compound  case  theory  remark  adsorption energy of the unreacted molecule (negative = exothermic) [eV]  net reaction energy including product desorption, relative to the separated reactants [eV]  energy change from the separated reactants to the products as adsorbed, desorption not included [eV]  energy to desorb the gaseous product [eV]
α-quartz SiO2(0001) with 9.7 geminal OH groups per nm²  etch step (*O)Si(OH)3 + HCOOH(g) → *OH + Si(OCHO)(OH)3(g) (HCOOH breaking the last Si-O back bond; once the site has reacted with 1 H2O), lateral cell area of 1.44 nm²  ωB97M-V//r2SCAN+rVV10  not checked against measurements  -0.69  0.99  -0.16  1.15